Simulation summary

1. Cs₂CuNbTe₄ (Fddd), temperature: 300: Boltzmann equation in r²SCAN r²SCAN-calculated mean κph at 300 K 0.41 W m⁻¹ K⁻¹, lattice thermal conductivity along the least conductive direction at 300 K (BTE, r2SCAN) 0.17 W m⁻¹ K⁻¹, ratio of maximum to minimum directional lattice thermal conductivity at 300 K from the Boltzmann transport equation with the r2SCAN functional 4.41, ⟨Γ/ω⟩ (phonon BTE, r2SCAN, 300 K) 6.24 %, ratio of coherence conductivity κc to total lattice thermal conductivity κL at 300 K (BTE with the r2SCAN functional) 22.76 %
2. lutetium orthoborate (C2/c), temperature: 300: Boltzmann equation in r²SCAN r²SCAN-calculated mean κph at 300 K 4.26 W m⁻¹ K⁻¹, mean relative phonon linewidth at 300 K (r2SCAN) 2.6 %, ratio of coherence conductivity κc to total lattice thermal conductivity κL at 300 K (BTE with the r2SCAN functional) 13.06 %
3. ZnAl₂As₂S (Cmc2₁), temperature: 300: Boltzmann equation in r²SCAN r²SCAN-calculated mean κph at 300 K 18.6 W m⁻¹ K⁻¹, lattice thermal conductivity along the least conductive direction at 300 K (BTE, r2SCAN) 17.79 W m⁻¹ K⁻¹, ratio of maximum to minimum directional lattice thermal conductivity at 300 K from the Boltzmann transport equation with the r2SCAN functional 1.09, ⟨Γ/ω⟩ (phonon BTE, r2SCAN, 300 K) 0.87 %, ratio of coherence conductivity κc to total lattice thermal conductivity κL at 300 K (BTE with the r2SCAN functional) 0.76 %
4. GaAl₂As₃ (Imm2), temperature: 300: Boltzmann equation in r²SCAN r²SCAN-calculated mean κph at 300 K 45.1 W m⁻¹ K⁻¹, lattice thermal conductivity along the least conductive direction at 300 K (BTE, r2SCAN) 42.87 W m⁻¹ K⁻¹, ratio of maximum to minimum directional lattice thermal conductivity at 300 K from the Boltzmann transport equation with the r2SCAN functional 1.14, ⟨Γ/ω⟩ (phonon BTE, r2SCAN, 300 K) 0.33 %, ratio of coherence conductivity κc to total lattice thermal conductivity κL at 300 K (BTE with the r2SCAN functional) 0.26 %
5. AgInGeTe₄ (I4̄), temperature: 300: Boltzmann equation in r²SCAN r²SCAN-calculated mean κph at 300 K 1.82 W m⁻¹ K⁻¹, lattice thermal conductivity along the least conductive direction at 300 K (BTE, r2SCAN) 1.63 W m⁻¹ K⁻¹, ratio of maximum to minimum directional lattice thermal conductivity at 300 K from the Boltzmann transport equation with the r2SCAN functional 1.37, ⟨Γ/ω⟩ (phonon BTE, r2SCAN, 300 K) 1.89 %, ratio of coherence conductivity κc to total lattice thermal conductivity κL at 300 K (BTE with the r2SCAN functional) 2.45 %
6. magnesium germanium diphosphide (I4̄2d), temperature: 300: Boltzmann equation in r²SCAN r²SCAN-calculated mean κph at 300 K 23.6 W m⁻¹ K⁻¹, lattice thermal conductivity along the least conductive direction at 300 K (BTE, r2SCAN) 22.54 W m⁻¹ K⁻¹, ratio of maximum to minimum directional lattice thermal conductivity at 300 K from the Boltzmann transport equation with the r2SCAN functional 1.14, ⟨Γ/ω⟩ (phonon BTE, r2SCAN, 300 K) 0.68 %, ratio of coherence conductivity κc to total lattice thermal conductivity κL at 300 K (BTE with the r2SCAN functional) 0.93 %
7. ThRu₂P₂ (P3₂21), temperature: 300: Boltzmann equation in r²SCAN r²SCAN-calculated mean κph at 300 K 5.2 W m⁻¹ K⁻¹, lattice thermal conductivity along the least conductive direction at 300 K (BTE, r2SCAN) 4.46 W m⁻¹ K⁻¹, ratio of maximum to minimum directional lattice thermal conductivity at 300 K from the Boltzmann transport equation with the r2SCAN functional 1.50, ⟨Γ/ω⟩ (phonon BTE, r2SCAN, 300 K) 0.80 %, ratio of coherence conductivity κc to total lattice thermal conductivity κL at 300 K (BTE with the r2SCAN functional) 3.03 %
8. HfPtSi (F-43m), temperature: 300: Boltzmann equation in r²SCAN r²SCAN-calculated mean κph at 300 K 22.9 W m⁻¹ K⁻¹, lattice thermal conductivity along the least conductive direction at 300 K (BTE, r2SCAN) 22.87 W m⁻¹ K⁻¹, ratio of maximum to minimum directional lattice thermal conductivity at 300 K from the Boltzmann transport equation with the r2SCAN functional 1.00, ⟨Γ/ω⟩ (phonon BTE, r2SCAN, 300 K) 0.28 %, ratio of coherence conductivity κc to total lattice thermal conductivity κL at 300 K (BTE with the r2SCAN functional) 0.30 %
9. Cs₂LiAsO₃ (P2₁/m), temperature: 300: Boltzmann equation in r²SCAN r²SCAN-calculated mean κph at 300 K 0.99 W m⁻¹ K⁻¹, lattice thermal conductivity along the least conductive direction at 300 K (BTE, r2SCAN) 0.71 W m⁻¹ K⁻¹, ratio of maximum to minimum directional lattice thermal conductivity at 300 K from the Boltzmann transport equation with the r2SCAN functional 2.12, ⟨Γ/ω⟩ (phonon BTE, r2SCAN, 300 K) 5.30 %, ratio of coherence conductivity κc to total lattice thermal conductivity κL at 300 K (BTE with the r2SCAN functional) 16.00 %
10. BeSiP₂ (I4̄2d), temperature: 300: Boltzmann equation in r²SCAN r²SCAN-calculated mean κph at 300 K 127.0 W m⁻¹ K⁻¹, lattice thermal conductivity along the least conductive direction at 300 K (BTE, r2SCAN) 123.91 W m⁻¹ K⁻¹, ratio of maximum to minimum directional lattice thermal conductivity at 300 K from the Boltzmann transport equation with the r2SCAN functional 1.06, ⟨Γ/ω⟩ (phonon BTE, r2SCAN, 300 K) 0.24 %, ratio of coherence conductivity κc to total lattice thermal conductivity κL at 300 K (BTE with the r2SCAN functional) 0.39 %
11. orthorhombic ruthenium ditelluride, temperature: 300: Boltzmann equation in r²SCAN r²SCAN-calculated mean κph at 300 K 23.3 W m⁻¹ K⁻¹, lattice thermal conductivity along the least conductive direction at 300 K (BTE, r2SCAN) 21.16 W m⁻¹ K⁻¹, ratio of maximum to minimum directional lattice thermal conductivity at 300 K from the Boltzmann transport equation with the r2SCAN functional 1.24, ⟨Γ/ω⟩ (phonon BTE, r2SCAN, 300 K) 0.20 %, ratio of coherence conductivity κc to total lattice thermal conductivity κL at 300 K (BTE with the r2SCAN functional) 0.17 %
12. LiZnInP2 (P-4m2), temperature: 300: Boltzmann equation in r²SCAN r²SCAN-calculated mean κph at 300 K 8.9 W m⁻¹ K⁻¹, lattice thermal conductivity along the least conductive direction at 300 K (BTE, r2SCAN) 6.86 W m⁻¹ K⁻¹, ratio of maximum to minimum directional lattice thermal conductivity at 300 K from the Boltzmann transport equation with the r2SCAN functional 1.45, ⟨Γ/ω⟩ (phonon BTE, r2SCAN, 300 K) 2.15 %, ratio of coherence conductivity κc to total lattice thermal conductivity κL at 300 K (BTE with the r2SCAN functional) 1.27 %
13. Al₄GeAs₂Se (I4̄), temperature: 300: Boltzmann equation in r²SCAN r²SCAN-calculated mean κph at 300 K 35.6 W m⁻¹ K⁻¹, lattice thermal conductivity along the least conductive direction at 300 K (BTE, r2SCAN) 34.87 W m⁻¹ K⁻¹, ratio of maximum to minimum directional lattice thermal conductivity at 300 K from the Boltzmann transport equation with the r2SCAN functional 1.03, ⟨Γ/ω⟩ (phonon BTE, r2SCAN, 300 K) 0.51 %, ratio of coherence conductivity κc to total lattice thermal conductivity κL at 300 K (BTE with the r2SCAN functional) 0.43 %
14. K₂YScO₄ (R3̄m), temperature: 300: Boltzmann equation in r²SCAN r²SCAN-calculated mean κph at 300 K 5.9 W m⁻¹ K⁻¹, lattice thermal conductivity along the least conductive direction at 300 K (BTE, r2SCAN) 3.19 W m⁻¹ K⁻¹, ratio of maximum to minimum directional lattice thermal conductivity at 300 K from the Boltzmann transport equation with the r2SCAN functional 2.29, ⟨Γ/ω⟩ (phonon BTE, r2SCAN, 300 K) 3.36 %, ratio of coherence conductivity κc to total lattice thermal conductivity κL at 300 K (BTE with the r2SCAN functional) 5.66 %
15. MgBeSi2As4 (I-4), temperature: 300: Boltzmann equation in r²SCAN r²SCAN-calculated mean κph at 300 K 30.6 W m⁻¹ K⁻¹, lattice thermal conductivity along the least conductive direction at 300 K (BTE, r2SCAN) 29.47 W m⁻¹ K⁻¹, ratio of maximum to minimum directional lattice thermal conductivity at 300 K from the Boltzmann transport equation with the r2SCAN functional 1.06, ⟨Γ/ω⟩ (phonon BTE, r2SCAN, 300 K) 0.41 %, ratio of coherence conductivity κc to total lattice thermal conductivity κL at 300 K (BTE with the r2SCAN functional) 0.24 %
16. coesite (SiO2) (C2/c), temperature: 300: Boltzmann equation in r²SCAN r²SCAN-calculated mean κph at 300 K 8.42 W m⁻¹ K⁻¹, lattice thermal conductivity along the least conductive direction at 300 K (BTE, r2SCAN) 6.47 W m⁻¹ K⁻¹, ratio of maximum to minimum directional lattice thermal conductivity at 300 K from the Boltzmann transport equation with the r2SCAN functional 1.60, mean relative phonon linewidth at 300 K (r2SCAN) 1.2 %, ratio of coherence conductivity κc to total lattice thermal conductivity κL at 300 K (BTE with the r2SCAN functional) 7.00 %; vs experiment: SiO2 (amorphous, fused quartz glass): thermal conductivity = 1.4 W/(m K)